DFT results

crystal, space group, method, remark, bulk-to-shear modulus ratio, longitudinal speed of sound [km/s], shear sound velocity [km/s], mean sound velocity v_m [km/s], Debye characteristic temperature [K], minimal lattice thermal conductivity (k_min) [W m⁻¹ K⁻¹]
Co2AgF12, "P-1, triclinic", r2SCAN+U+rVV10, -, 1.55, 3.62, 2.13, 2.36, 306, 0.83
RhAgSn4, I4/mcm, r²SCAN, "metallic, and in good metals electrons carry most of the heat", 2.47, 3.83, 1.96, 2.20, 235, 0.55
Rh3YAs, "I4mm, tetragonal", r²SCAN, "metallic, and in good metals electrons carry most of the heat", 3.08, 5.14, 2.44, 2.75, 317, 0.84
RuTi3Se6, "R-3, rhombohedral", r²SCAN, -, 1.30, 4.78, 2.95, 3.25, 359, 0.82
La3MgIn12, P4/mmm, r²SCAN, "metallic, and in good metals electrons carry most of the heat", 1.99, 3.48, 1.91, 2.13, 213, 0.46
Al4Au3La2Si2, "Cmmm, orthorhombic", r²SCAN, "metallic, and in good metals electrons carry most of the heat", 1.94, 4.80, 2.65, 2.96, 323, 0.76
Zn2CuLa3, "P4/mmm, tetragonal", r²SCAN, "metallic, and in good metals electrons carry most of the heat", 2.10, 3.58, 1.93, 2.16, 218, 0.48
CuRhSc2, "Pmma, orthorhombic", r²SCAN, "metallic, and in good metals electrons carry most of the heat", 2.34, 5.40, 2.82, 3.15, 366, 0.94
Cu3Ni2Hf3, "P-62m, hexagonal", r²SCAN, "metallic, and in good metals electrons carry most of the heat", 2.74, 4.37, 2.17, 2.43, 291, 0.78
Au3PdLa4, "Pmm2, orthorhombic", r²SCAN, "metallic, and in good metals electrons carry most of the heat", 4.41, 3.09, 1.29, 1.46, 144, 0.35
Ba6SeS5, "C2/m, monoclinic", r2SCAN+rVV10, -, 1.75, 4.25, 2.42, 2.69, 249, 0.49
AgCuZrTe3, C2/m, r2SCAN+rVV10, -, 1.94, 3.27, 1.81, 2.01, 201, 0.43
AuIrBa6, "C2/m, monoclinic", r2SCAN+rVV10, "metallic, and in good metals electrons carry most of the heat", 1.64, 2.12, 1.23, 1.36, 110, 0.19
Bi2InTi5, "I4/mcm, tetragonal", r²SCAN, "metallic, and in good metals electrons carry most of the heat", 1.99, 4.74, 2.60, 2.90, 321, 0.76
GaAlTe3, Cc, r2SCAN+rVV10, -, 1.58, 3.35, 1.96, 2.17, 205, 0.41
Sc9ZrIn2, P4/mmm, r²SCAN, "metallic, and in good metals electrons carry most of the heat", 1.78, 5.14, 2.91, 3.24, 336, 0.74
Y6Si2C, "P21/c, monoclinic", r²SCAN, "metallic, and in good metals electrons carry most of the heat", 1.68, 5.07, 2.92, 3.24, 329, 0.71
PtMoNb6, "I4/mmm, tetragonal", r²SCAN, "metallic, and in good metals electrons carry most of the heat", 3.06, 5.37, 2.56, 2.88, 332, 0.87
SrNi5, P6/mmm, r²SCAN, "metallic, and in good metals electrons carry most of the heat", 2.11, 5.26, 2.83, 3.16, 389, 1.0
Al2ZnSe2S2, "C2, monoclinic", r²SCAN, -, 1.65, 4.93, 2.86, 3.17, 334, 0.74
Mn2AgS4, "P2/m, monoclinic", r²SCAN, "metallic, and in good metals electrons carry most of the heat", 2.70, 4.18, 2.08, 2.33, 259, 0.65
Ca2Pd6ZnB, R-3m, r²SCAN, "metallic, and in good metals electrons carry most of the heat", 2.66, 4.63, 2.32, 2.60, 297, 0.76
AlIn2La6, "P-62m, hexagonal", r²SCAN, "metallic, and in good metals electrons carry most of the heat", 2.79, 3.14, 1.55, 1.74, 160, 0.33
Sn2Ni21P6, "Fm-3m, cubic", r²SCAN, "metallic, and in good metals electrons carry most of the heat", 3.32, 5.89, 2.73, 3.08, 406, 1.2